DFT results

compound	case	functional	average distance between the defect N atom and 3 neighboring W atoms [Å]	average distance between the defect O atom and 3 neighboring W atoms [Å]	total magnetic moment (spin contribution) [μ_B]
2H-WSe2	O_Se-N_Se complex, 2H, expt. lattice, q = -1, defect point group C_3v	DFT-r2SCAN	2.019	2.087	0